First-principles data

compound; space group; case; method; remark; result
Rh4Al; I4/m, tetragonal; Sn_{Al}, Sn doping level: 25%; HSE; -; electronic DOS in a window of about ±0.4 eV centered on the Fermi energy 0.596 states/eV per atom
TiTe3; P21/m, monoclinic; -; r2SCAN+rVV10; -; electronic DOS in a window of about ±0.4 eV centered on the Fermi energy 0.336 states/eV per atom
La2Mn3ZnGe4; P-4m2, tetragonal; neutral V_{La}, cell size N_atoms = 30; GGA-PBEsol; -; "electronic DOS in a window of about ±0.4 eV centered on the Fermi energy 0.607 states/eV per atom; spin polarisation near the Fermi level -22.20 %; M_tot per cell 22.64 Bohr magnetons; largest on-site spin moment 3.253 Bohr magnetons"
TiIrGe; P-6m2, hexagonal; Ga_{Ge}, substituted fraction x = 1/12; r²SCAN; -; electronic DOS in a window of about ±0.4 eV centered on the Fermi energy 0.609 states/eV per atom
PtSSe; P3m1; -; rev-vdW-DF2; -; electronic DOS in a window of about ±0.4 eV centered on the Fermi energy 0.242 states/eV per atom
HfPd4Te5Se5; P3m1, trigonal; neutral V_{Te} (site 3 of 5), cell size N_atoms = 45; HSE; -; electronic DOS in a window of about ±0.4 eV centered on the Fermi energy 0.307 states/eV per atom
SrCu3O4; Cmmm, orthorhombic; neutral V_{Sr}, cell size N_atoms = 32; GGA-PBEsol; doubtful: the moment doesn't fit the electron count, so bands are partly filled on this k-mesh; "electronic DOS in a window of about ±0.4 eV centered on the Fermi energy 0.401 states/eV per atom; spin polarisation near the Fermi level 3.43 %; M_tot per cell 1.035 Bohr magnetons; largest on-site spin moment 0.185 Bohr magnetons"
Hf6Ir5Rh; P-1, triclinic; neutral Ir_{Hf} (site 1 of 3), cell size N_atoms = 24; HSE; -; electronic DOS in a window of about ±0.4 eV centered on the Fermi energy 0.376 states/eV per atom
double perovskite Ba2CoWO6; -; Cr_{Co}, substituted fraction x = 1/4; r²SCAN; -; "electronic DOS in a window of about ±0.4 eV centered on the Fermi energy 0.192 states/eV per atom; spin polarisation near the Fermi level -98.51 %; M_tot per cell 11 Bohr magnetons; largest on-site spin moment 2.750 Bohr magnetons"
A15 Nb3Pb; -; -; GGA-PBEsol; -; electronic DOS in a window of about ±0.4 eV centered on the Fermi energy 1.165 states/eV per atom
Nb4InSiC2; P-6m2; neutral Nb interstitial, 32-atom cell; r2SCAN+SOC; -; electronic DOS in a window of about ±0.4 eV centered on the Fermi energy 0.400 states/eV per atom
CrB-type ZrAl; Cmcm, orthorhombic; -; r²SCAN; -; electronic DOS in a window of about ±0.4 eV centered on the Fermi energy 0.717 states/eV per atom
Ru2FeAl; R-3m, rhombohedral; Mn_{Fe}, substituted fraction x = 1/8; GGA-PBEsol; -; "electronic DOS in a window of about ±0.4 eV centered on the Fermi energy 0.681 states/eV per atom; spin polarisation near the Fermi level -0.33 %; M_tot per cell 0.778 Bohr magnetons; largest on-site spin moment 2.734 Bohr magnetons"
LaYSc6; P-6m2, hexagonal; Zr_{Sc} (site 2 of 2), Zr doping level: 5.56%; r²SCAN; -; electronic DOS in a window of about ±0.4 eV centered on the Fermi energy 1.568 states/eV per atom
YCoRuGe2; I-4m2, tetragonal; -; WC; -; electronic DOS in a window of about ±0.4 eV centered on the Fermi energy 0.503 states/eV per atom
In6SeS; P2/m; -; N12; -; electronic DOS in a window of about ±0.4 eV centered on the Fermi energy 0.390 states/eV per atom
SrMn2Si2; Fmmm, orthorhombic; -; r²SCAN; -; "electronic DOS in a window of about ±0.4 eV centered on the Fermi energy 0.454 states/eV per atom; spin polarisation near the Fermi level -12.69 %; G_H 56.37 GPa; isotropic Young's modulus in the Voigt–Reuss–Hill (VRH) scheme 132.5 GPa; largest on-site spin moment 3.933 Bohr magnetons; ν_H 0.175"
TaW2S6; Cm, monoclinic; -; rVV10; doubtful: the average over energy may be far from the value at the Fermi level itself, and can even change the other way; electronic DOS in a window of about ±0.4 eV centered on the Fermi energy 0.305 states/eV per atom
Ti4AuGa3; P4/mmm, tetragonal; Sn_{Ga} (site 2 of 2), substituted fraction x = 1/12; BEEF-vdW; -; electronic DOS in a window of about ±0.4 eV centered on the Fermi energy 0.810 states/eV per atom
Zr2CuS4; I41/amd; -; rSCAN; -; electronic DOS in a window of about ±0.4 eV centered on the Fermi energy 0.379 states/eV per atom
NbAsSe; Immm, orthorhombic; -; AM05; -; electronic DOS in a window of about ±0.4 eV centered on the Fermi energy 0.659 states/eV per atom
Ti5S4; I4/m, tetragonal; -; HSE; -; electronic DOS in a window of about ±0.4 eV centered on the Fermi energy 0.536 states/eV per atom
Pt4TiSi3; Cmm2, orthorhombic; -; SOGGA; doubtful: the cells may differ in a second way, such as a distortion that only some of them made, so their differences needn't come from the stated change; electronic DOS in a window of about ±0.4 eV centered on the Fermi energy 0.431 states/eV per atom
Ir4Co; C2/m, monoclinic; -; r2SCAN+rVV10; -; "electronic DOS in a window of about ±0.4 eV centered on the Fermi energy 0.904 states/eV per atom; spin polarisation near the Fermi level -12.05 %; largest on-site spin moment 1.984 Bohr magnetons"
YRu2Zn2C; P4/mmm, tetragonal; neutral Zn_{i}, cell size N_atoms = 24; HSE; -; electronic DOS in a window of about ±0.4 eV centered on the Fermi energy 0.282 states/eV per atom
NbTi2Si2C5; P3m1, trigonal; neutral V_{C} (next to 3 Nb and 1 Si), cell size N_atoms = 30; HSE; -; electronic DOS in a window of about ±0.4 eV centered on the Fermi energy 0.271 states/eV per atom
HfTi3Mo4C8; P2/m, monoclinic; neutral Hf_{Ti} (site 2 of 2), cell size N_atoms = 32; HSE12s; -; electronic DOS in a window of about ±0.4 eV centered on the Fermi energy 0.252 states/eV per atom
Ti3Cr3Si2; R32, rhombohedral; -; WC; -; electronic DOS in a window of about ±0.4 eV centered on the Fermi energy 1.180 states/eV per atom
UFe2B6; Immm, orthorhombic; -; TM; -; "electronic DOS in a window of about ±0.4 eV centered on the Fermi energy 0.668 states/eV per atom; spin polarisation near the Fermi level 29.44 %; largest on-site spin moment 1.332 Bohr magnetons"
Ta2Mo2Si2BC5; P3m1, trigonal; dopants far apart; HSE12s; -; electronic DOS in a window of about ±0.4 eV centered on the Fermi energy 0.354 states/eV per atom
Y4CuSeS2; P2/m; Te substituting for Se, 1 in 4; LDA; -; electronic DOS in a window of about ±0.4 eV centered on the Fermi energy 0.540 states/eV per atom
ZrMoZn4; F-43m, cubic; -; vdW-DF-cx; doubtful: the average over energy may be far from the value at the Fermi level itself, and can even change the other way; electronic DOS in a window of about ±0.4 eV centered on the Fermi energy 0.655 states/eV per atom